Calculated properties

PBEsol predicts that the Al impurity on the (111) surface of Cu (Fm-3m, cubic) (stepped (557) surface, no reconstruction, 12.4 Å wide terraces, close-packed A steps decorated with one Al adatom every 7.6 Å) has a vertical position with respect to the bulk-terminated step edge (positive upward) of -0.13 Å, a lateral distance from the unrelaxed step edge (positive towards the lower terrace) of 2.08 Å and a closest Al-Cu contact of 2.44 Å.